Simulation summary

compound & symmetry & system & functional & remark & result \\
\hline
strontium manganese germanide (SrMn$_2$Ge$_2$) & I4/mmm, #139 & indium dopant on a germanium site, 1 in 10 & DFT-r2SCAN & - & DOS within ~0.4 eV of E$_F$ 0.407 states/eV per atom; spin polarisation of the electronic states near the Fermi level 0.84 %; net spin magnetic moment per cell 39.17 μB; maximum site-projected spin moment 4.042 μB \\
gold rhodium oxide (AuRhO$_2$) & P6$_3$/mmc, #194 & neutral gold-on-rhodium antisite, 32-atom cell, from the pure elements & DFT-r2SCAN & - & ΔE$_f$ 3.58 eV \\
Ta8Pt & I4/mmm & (100) surface, 9.6 Å film & DFT-r2SCAN & - & surface energy per unit area 3.34 J m-2 \\
ordered Ba$_{0.875}$Sr$_{0.125}$S & P$\bar{6}$m2, #187 & - & MACE-MPA-0 (machine-learned potential) & - & transverse acoustic velocity v$_T$ in polycrystalline form 2.209 km s⁻¹; θ$_D$^el 228.9 K \\
Pb$_4$Sn$_2$S$_3$Te$_3$ & P3m1, #156 & neutral missing tin atom (next to 6 Te), 48-atom cell & DFT-r2SCAN & - & mean radial displacement of the defect's first coordination shell (positive outward) -0.059 Å; largest host-atom relaxation distance 0.304 Å \\
Sn$_5$Ge$_6$C & Cm, #8 & neutral native carbon interstitial, 36-atom cell, from the pure elements & BEEF-vdW & doubtful: it includes the strain energy of another functional's geometry & ΔE$_f$ 1.37 eV \\
ilmenite-type ZnGeO3 & R-3 & Co substituting for Zn, 12.5% Co & DFT-PBEsol & - & net spin magnetic moment per cell 3 μB; maximum site-projected spin moment 2.504 μB \\
zirconium tantalum niobium nitride (ZrTaNb$_4$N$_6$) & P3m1, #156 & - & DFT-PBEsol & - & DOS within ~0.4 eV of E$_F$ 0.247 states/eV per atom \\
Co-Ni-Cu compound CoNiCu$_2$ & P3m1, #156 & - & EAM (force field) & - & incompressibility 142 GPa \\
TbTi2Ga4 & I4/mmm & (101) surface, 12.6 Å film & DFT-PBEsol & - & DOS within ~0.2 eV of E$_F$ 1.738 states/eV per atom; spin polarisation of the electronic states near the Fermi level -53.81 %; maximum site-projected spin moment 5.947 μB \\
Au-Cu-In compound AuCuIn & - & (001) thin film, about 14 Å thick (on the ordered crystal's own axes) & HISS & - & DOS within ~0.2 eV of E$_F$ 0.244 states/eV per atom \\
calcium gallium tin oxide (CaGa$_2$SnO$_6$) & R$\bar{3}$, #148 & - & DFT-HSE06 & - & calculated electronic band gap 4.97 eV \\
Zr2TaGe2 & P4/mbm & (100) surface, 10.4 Å film & HISS & - & vacuum work function 3.80 eV \\
InGa2AlP4 & Pm & Pb substituting for In, 1 in 4 & PET-MAD-S 1.6 (machine-learned potential) & - & energy of substitution 1.45 eV \\
RbSiH$_3$ & P2$_1$/m, #11 & - & DFT-r2SCAN & - & E$_{form}$ -0.19 eV per atom \\
Rh-Co compound RhCo$_3$ & Pm$\bar{3}$m, #221 & - & PET-OMat-S (machine-learned potential) & - & lowest ω$_{opt}$(Γ) (< 0 if imaginary) 125.5 1/cm \\
Nb-Rh-Au compound Nb$_2$RhAu$_2$ & Immm, #71 & - & rVV10 & doubtful: it includes the strain energy of another functional's geometry & E$_{form}$ -0.18 eV per atom \\
orthorhombic SiS$_2$ & Ibam, #72 & iodine dopant on a sulfur site, 1 in 24 & mBEEF & doubtful: it includes the strain energy of another functional's geometry & energy of substitution 2.46 eV \\
In$_2$SSe$_2$ & C2/m, #12 & - & rVV10 & - & atomic volume 28.1 Å³ per atom \\
Ba3Ag4Sn2 & C2/m & (110) surface, 8.9 Å film & DFT-r2SCAN & - & DOS within ~0.2 eV of E$_F$ 0.722 states/eV per atom \\
ordered Hf$_{0.5}$Zr$_{0.5}$S$_2$ & C2/c, #15 & - & HISS+SOC & - & calculated direct band gap 2.372 eV \\
barium lanthanum tin oxide (Ba$_3$LaSn$_2$O$_9$) & P$\bar{3}$m1, #164 & neutral missing barium atom (site 1 of 2), 30-atom cell, from the pure elements & SevenNet-0 (machine-learned potential) & - & ΔE$_f$ 8.64 eV \\
GaAlNAs & Cm, #8 & tin dopant on a gallium site (next to 3 N), 1 in 9 & DFT-PBEsol & - & unit cell dimension a 13.42 Å; b 3.601 Å; cell parameter along the c axis 8.508 Å; mean dopant–neighbour distance over the 3 closest atoms 2.213 Å; relative change in volume per atom 1.939 % \\
Pd2Ag2Al & I4/mmm & (110) surface, 6.1 Å film & r2SCAN+SOC & - & surface energy per unit area 1.29 J m-2 \\